Q: What does DFT-r2SCAN give for Mg4Pd2In3 [C2/m]?
A: The N(E<sub>F</sub>) is 0.25 per eV per atom.

Task: estimate the DFT-r2SCAN result for Y4P3Te [P63/mmc].
Answer: N(E<sub>F</sub>) 0.19 per eV per atom

Task: estimate the DFT-r2SCAN result for La<sub>6</sub>Pt<sub>13</sub>In<sub>4</sub> [Im-3m, #229].
Answer: N(E<sub>F</sub>) 0.43 per eV per atom

Q: What does DFT-r2SCAN give for Sr8Rh3NbO16 [I-42m]?
A: The N(E<sub>F</sub>) is 0.23 per eV per atom.